Computed values

- zircon VGdO4, +1% biaxial strain in the (110) plane: PBE calculated bandgap energy 2.84 eV
- Co9MoTa2 (space group R3m), -1.6% biaxial strain in the (0001) plane: revPBE calculated bandgap energy 0.00 eV
- NbScPb2O6 (space group P4/mmm): SevenNet-0+D3(BJ) (machine-learned potential) minimum optical phonon frequency ω_min at the Γ point (imaginary modes negative) -192.9 cm^-1
- ordered AlP0.5As0.5 (space group R3m): SevenNet-l3i5 (machine-learned potential) formation energy from the elements -0.57 eV per atom
- Sn2SSe (space group R-3m): PBE energy difference ΔE with respect to the Pmm2 phase -5.34 meV/atom
- cubic AlAs, +4.5% shear strain between [001] and [110]: PBE hole eff. mass (directional harmonic avg.) 0.229 m0, strain energy per atom 7.619 meV/atom, shear stress component 2.302 GPa
- Ta2AgLaO7 (space group I-4m2), -3% uniaxial strain along [110], other dimensions held: PBEsol strain energy per atom 9.495 meV/atom, stress along the uniaxial loading direction (positive for tension) -7.130 GPa
- AlYO3 (space group Imma), +0.75% uniaxial strain along [001]: PBEsol hole eff. mass (directional harmonic avg.) 0.972 m0, strain energy per atom 0.596 meV/atom, stress along the uniaxial loading direction (positive for tension) 2.751 GPa